DFT results

CdHgZn2S4 [P3m1, #156] was studied in PET-OMat-S (machine-learned potential), where its ΔHf equals -0.57 eV atom⁻¹.
Within GGA-PBE, RuCo2PdSi8 [R3m] is found to have a ΔHf of -0.35 eV atom⁻¹.
WMoS3Te [Imm2, #44] was studied in PBE+D3(BJ), where its ΔHf equals -0.73 eV atom⁻¹.
Within r²SCAN, SnTi2O6 [C222] (remark: doubtful: it includes the strain energy of another functional's geometry) is found to have a ΔHf of -2.61 eV atom⁻¹.
Within SevenNet-0 (machine-learned potential), InNO3 [R3m, #160] (remark: doubtful: it relaxed to a cell whose proportions differ from the given one's by over 8%) is found to have a ΔHf of -0.56 eV atom⁻¹.
Al3AsSb2 [I-4m2, #119] was studied in optB88-vdW (remark: doubtful: it includes the strain energy of another functional's geometry), where its ΔHf equals -0.32 eV atom⁻¹.
SrSc2ZrO6 [I-42m, #121] was studied in GGA-PBEsol, where its ΔHf equals -3.30 eV atom⁻¹.
Within r2SCAN+rVV10, InB2N3 [P6_3/mcm, #193] (remark: doubtful: it includes the strain energy of another functional's geometry) is found to have a ΔHf of -0.66 eV atom⁻¹.
Cu2InGaO4 [P-3m1, #164] was studied in GGA-PBEsol, where its ΔHf equals -1.24 eV atom⁻¹.
Rb2RuHgF6 [Fm-3m, #225] was studied in GGA-PBEsol, where its ΔHf equals -1.97 eV atom⁻¹.
Within PET-OMAD-S (machine-learned potential), YInAl2As4 [P4/mmm, #123] is found to have a ΔHf of -0.40 eV atom⁻¹.
Within SevenNet-0 (machine-learned potential), YScTa2O8 [Cm, #8] is found to have a ΔHf of -3.18 eV atom⁻¹.
TaTiSiGe [Pm] was studied in SevenNet-0 (machine-learned potential), where its ΔHf equals -0.57 eV atom⁻¹.
TiMo2SnS8 [C2/m, #12] was studied in GGA-PBE (remark: doubtful: it includes the strain energy of another functional's geometry), where its ΔHf equals -0.69 eV atom⁻¹.
Th2SbPTe2 [P-4m2] was studied in SevenNet-0 (machine-learned potential), where its ΔHf equals -1.10 eV atom⁻¹.
Within MS2, NaLaHf2O6 [Amm2, #38] (remark: doubtful: it includes the strain energy of another functional's geometry) is found to have a ΔHf of -3.24 eV atom⁻¹.
Within LAK, ordered Hf0.25Ti0.75Si [Pmn2_1, #31] (40% unlike-species pairs, Pmn21 ordering) (remark: doubtful: it includes the strain energy of another functional's geometry) is found to have a ΔHf of -0.72 eV atom⁻¹.
LuSc2N3 [Immm, #71] was studied in MACE-MPA-0 (machine-learned potential), where its ΔHf equals -1.94 eV atom⁻¹.
Ag4GeCS6 [Cm] was studied in RPBE, where its ΔHf equals -0.02 eV atom⁻¹.
Within rSCAN, HfOSe [F-43m] is found to have a ΔHf of -1.63 eV atom⁻¹.
V2FeSi [Fm-3m, #225] was studied in PET-OMat-S (machine-learned potential) (remark: not the ground state), where its ΔHf equals -0.21 eV atom⁻¹.
Within GGA-PBEsol, TaVMoO8 [P1] (P1 order with 100% unlike pairs) is found to have a ΔHf of -2.35 eV atom⁻¹.
PdPtGe2 [P4mm] (started as P4mm) was studied in MACE-MPA-0 (machine-learned potential), where its ΔHf equals -0.38 eV atom⁻¹.
Within GGA-PBE, Sr2TiSnO6 [P4/mmm, #123] is found to have a ΔHf of -2.62 eV atom⁻¹.
Within GGA-PBEsol, orthorhombic MnNiSi is found to have a ΔHf of -0.53 eV atom⁻¹.
Ti5Al2C3 [R-3m] was studied in PET-OMAD-S (machine-learned potential), where its ΔHf equals -0.81 eV atom⁻¹.
Within GGA-PBEsol, TaWNi6 [P-6m2, #187] is found to have a ΔHf of -0.22 eV atom⁻¹.
Within r²SCAN, PbSrSn2O6 [P4/mmm, #123] is found to have a ΔHf of -2.00 eV atom⁻¹.
Li2SbBiO6 [R3, #146] was studied in AM05 (remark: doubtful: it includes the strain energy of another functional's geometry), where its ΔHf equals -1.38 eV atom⁻¹.
Within DFT-LDA, copper thiophosphate (Cu3PS4) [Pm, #6] is found to have a ΔHf of -0.34 eV atom⁻¹.
Ta2TiAl9 [Fmmm, #69] was studied in GGA-PBEsol, where its ΔHf equals -0.35 eV atom⁻¹.
Within LAK, PbSi3O8 [Cmmm, #65] (remark: doubtful: it includes the strain energy of another functional's geometry) is found to have a ΔHf of -2.17 eV atom⁻¹.